Simulation summary

Formula	Space group	System	Functional	Remark	Result	experiment
PtSbSe$_{2}$S$_{2}$	P3m1	-	r2SCAN+rVV10	-	density 6.63 g cm⁻³; E$_{coh}$ 3.69 eV atom⁻¹; N(E$_{F}$) 0.38 per eV per atom	-
Ta$_{7}$B$_{2}$C$_{6}$	P$\bar{3}$m1	-	revTPSS	-	computed electronic band gap 0.0 eV	-
RhRu$_{3}$	P2$_{1}$/m	(110) surface	r²SCAN	-	E$_{vac}$ − E$_{F}$ 4.9 eV	-
NiKO$_{2}$	C2/m	-	r2SCAN+U	-	computed E$_{g}$ (direct) 2.01 eV	-
Cd$_{7}$Cu$_{4}$Na	P4/mbm	(101) surface	PBEsol	-	specific surface energy 0.8 J/m2	-
TiHf$_{2}$O$_{6}$	Cc	-	derived from HSE06, and from the study of self-trapping (r2SCAN, with the carrier's self-interaction removed), with any spin-orbit correction	-	computed self-trapped electron level above the VBM (any SOC correction included in the gap) 3.18 eV	-
RhCsTe$_{2}$	R$\bar{3}$m	-	G0W0 with spin-orbit coupling	-	computed electronic band gap 1.1 eV	-
Ta$_{3}$LaO$_{9}$	Pmma	-	r²SCAN	-	ΔE$_{f}$ -3.3 eV atom⁻¹	-
GaMg$_{6}$Li$_{5}$Na$_{4}$Sb$_{8}$O$_{32}$	I$\bar{4}$	-	r²SCAN	-	compression modulus 106 GPa	-
LiBaSr2Mg2CuP4	P3	-	HSE06	-	ΔE$_{f}$ -1.0 eV atom⁻¹	-
Ni$_{2}$Zr$_{2}$Sc	C2/m	(10$\bar{1}$) surface, non-spin-polarized	r²SCAN	-	specific surface energy 1.6 J/m2	-
Ta$_{10}$Ge$_{6}$Si	P$\bar{3}$1m	(2$\bar{1}$$\bar{1}$2) surface	r²SCAN	-	specific surface energy 1.9 J/m2	-
hexagonal zinc sulfide	-	-	HSE06	-	computed E$_{g}$ (direct) 3.50 eV	band gap 3.91 eV (2H, 2 K, gap at Gamma)
Cs$_{2}$AsSe$_{2}$	C2/m	-	r2SCAN+rVV10	-	compression modulus 14 GPa	-
Cr5S8	C2/m	-	r²SCAN	the magnetic order is undecided	largest atom-resolved magnetic moment 2.73 μ_B; μ_0M_s 0.64 T; modulus of the electron spin polarization P(E$_{F}$) 100 %; lowest energy among non-FM spin configurations, referenced to FM 1 meV per magnetic atom	-
AlMg$_{2}$SrN$_{3}$	Pnnm	-	r²SCAN	-	electronic part of the relative permittivity at the r²SCAN level 5.08	-
W$_{4}$Ta$_{3}$C$_{3}$	P4/nmm	-	r²SCAN	-	shear modulus G 188 GPa; elastic modulus 473 GPa	-
Li2Ag8Pb5Mg5S20	I-4	-	r2SCAN+rVV10	-	compression modulus 52 GPa	-
KPtVO4	P42/mnm	-	r2SCAN+rVV10	-	total magnetic moment per atom 0.0 μB per atom	-
K2OsO4	I4/mmm	(001) surface	RPBE	on (001), next to O	final-state energy E$_{FS}$ for H$_{2}$ dissociation (adjacent fragments, RPBE) -0.68 eV	-
molybdenum disulfide	P$\bar{6}$2c	-	rev-vdW-DF2	-	sliding barrier ΔE$_{slide}$ 0.21 meV Å⁻²; interlayer slip barrier (harder-to-shear interface if there are two) 0.21 meV Å⁻²	-
Th$_{2}$As$_{2}$S	Pnma	-	r2SCAN+rVV10	-	mean atomic volume 26 Å³ per atom	-
Nb$_{5}$Hf$_{11}$N$_{16}$	I4mm	neutral N-site vacancy (V$_\text{N}$), at the N-rich extreme	r²SCAN	-	E$_{form}$ 1.1 eV	-
Tl$_{4}$Zr$_{2}$Sc$_{2}$C$_{3}$	P$\bar{3}$m1	(0001) surface	r²SCAN	on (0001), next to Tl	E$_{a}$(H$_{2}$(g) dissociative adsorption, r2SCAN) 1.58 eV; r2SCAN transition-state energy for H$_{2}$ dissociation 1.58 eV; adsorption energy ΔE$_{ads}$ of H$_{2}$ dissociated into neighboring fragments, calculated with r2SCAN 1.03 eV	-
W$_{2}$TaAl$_{2}$LiN$_{6}$	Cmcm	-	r²SCAN	-	ΔE$_{f}$ -1.2 eV atom⁻¹	-
AlGa$_{3}$Sm$_{4}$Sr$_{4}$O$_{16}$	P1	-	r²SCAN	-	absolute CBM offset between spin channels 0.00 eV; vertical energy gap from the conduction band edge to the next band up 0.64 eV; smallest separation ΔE$_{min}$ to the next band for near-edge hole states 0.01 eV; lowest hole effective mass in any crystal direction 3.29 mₑ; m$_{h}$* along the heaviest direction 10.18 mₑ; energy separation between the VBM and the opposite-spin valence band edge 0.00 eV	-
Cu$_{3}$Ge$_{2}$Nb$_{2}$O$_{12}$	P$\bar{1}$	-	r2SCAN+U	the magnetic order is undecided	total magnetic moment per atom 0.0 μB per atom	-
Ni8Ga8H	P4/mmm	no spin	r²SCAN	-	computed electronic band gap 0.0 eV	-
SnBeAsP	Cc	-	the study of doping limits (r2SCAN, against HSE06's band edges)	-	n-type doping limit below the conduction band minimum 0.08 eV; p-type doping limit relative to the valence band maximum -0.18 eV; lower of the two doping limits, each measured into the gap from its band edge -0.18 eV	-
InNb$_{2}$B$_{3}$	Cmmm	-	r²SCAN	-	ΔE$_{f}$ -0.6 eV atom⁻¹	-
Li$_{2}$S$_{2}$O$_{7}$	Pnma	-	r²SCAN	-	total magnetic moment per atom 0.0 μB per atom	-
AuMgTe$_{2}$	P$\bar{3}$m1	-	r2SCAN+rVV10	-	ΔE$_{f}$ -0.3 eV atom⁻¹	-